Q: What does HSE06 hybrid DFT give for defect complex V_O + 2 H near the heterointerface of an amorphous ZrO2 film on amorphous Al2O3 (d_int = 0.1 Å (in a-Al2O3, from interface #1)) (remark: one site in one model; not checked against measurements)?
A: The Eb (positive = bound) vs. 2 isolated interstitial H atoms 5.8 Å into a-ZrO2, EF at the CBM of a-ZrO2 is -0.46 eV.